First-principles data

| Formula | System | Theory | Remark | Result |
|---|---|---|---|---|
| amorphous HfO2 surface bearing 6.7 OH groups per nm² | reaction [C7H8N]* + HfCl4 → Cl* + [C7H8N]HfCl3 at a full inhibitor layer of p-toluidine (bound by toluidine + OH* → C7H8N* + H2O; 4.2 per nm²), 1.19 nm² cell | optB88-vdW//r²SCAN+rVV10 | not checked against measurements; an unconfirmed saddle; one patch of a glass that a learned potential made | ETS − E(separated reactants) 0.68 eV; ΔE‡ (from the adsorbed state) 1.22 eV |
| bare TiN(100) | tricarbonyl(trimethylenemethane)ruthenium adsorbed on a full inhibitor layer of imidazole (bound by imidazole → C3H3N2* + ½ H2; 3.9 per nm²), less one molecule per cell,, 1.78 nm² cell | rev-vdW-DF2//r²SCAN+rVV10 | not checked against measurements | non-dissociative adsorption energy (negative if bound) -1.03 eV |